Computed values

* ordered CdS0.6Te0.4 (space group No. 44): HSE06 hybrid DFT longest Cd–X distance (X = first-shell neighbor) 2.829 Å
* wurtzite-stannite Cu2MgSiS4, (001)-plane biaxial strain: -0.5%: mBJ calculated minimum direct energy gap 2.500 eV [experiment: unstrained Cu2MgSiS4 (orthorhombic, Pmn21): band gap 3.2 eV]